DFT results

Task: estimate the HSE06 result for a complex of a silicon-for-aluminum substitution and an aluminum monovacancy in alpha-Al₂O₃ (space group R3̄c, No. 167) (charge -1, spin 1/2, about C1 symmetry, nucleus: Al with 6 O at 1.91 to 1.93 Å, part of the defect, 3.75 Å from the atom with the most spin) (remark: the isotropic part lacks core polarization).
Answer: aluminum-27 A-tensor principal value closest to zero 0.34 MHz, ²⁷Al principal hyperfine constant Aii (middle in magnitude) -0.70 MHz and principal ²⁷Al hyperfine coupling of largest magnitude -0.73 MHz

Task: estimate the HSE06 result for an aluminum monovacancy in wurtzite AlN (charge -2, spin 1/2, about Cs symmetry, nucleus: Al with 4 N at 1.87 to 1.90 Å, 1.87 Å from the atom with the most spin, mean of 2 alike) (remark: the isotropic part lacks core polarization).
Answer: aluminum-27 A-tensor principal value closest to zero -26.9 MHz, ²⁷Al principal hyperfine constant Aii (middle in magnitude) -30.2 MHz and principal ²⁷Al hyperfine coupling of largest magnitude -30.8 MHz